Simulation summary

Task: estimate the r²SCAN result for the (001) monoclinic Al4GeO8 surface (space group C2/m) (d_slab = 22.7 Å).
Answer: ionization energy 6.87 eV

Q: What does LAK give for a neutral Co vacancy in Co3NiSi8 (space group Pm-3m) (24-atom cell, from the pure elements) (remark: doubtful: it includes the strain energy of another functional's geometry)?
A: The defect formation energy is 2.34 eV.

Task: estimate the LDA result for an atomically thin sheet of α-tin(II) oxide (3-layer).
Answer: cleavage energy 0.58 J/m2

Task: estimate the revPBE+D3(BJ) result for Cu4SeSO10 (space group Cm) (remark: doubtful: it includes the strain energy of another functional's geometry).
Answer: energy of mixing from Cu2SO5 and Cu2SeO5 in the C2/m structure -1.989 meV/atom